Computed values

| Compound | Space group | Theory | Remark | Result |
|---|---|---|---|---|
| KMnAs | P4/nmm | r2SCAN+D3(BJ) | not the ground state; doubtful: it includes the strain energy of another functional's geometry | formation energy -0.38 eV per atom |
| Cu2ZnGeS4 | Ama2 | r²SCAN | - | volume 18.9 Å³ per atom |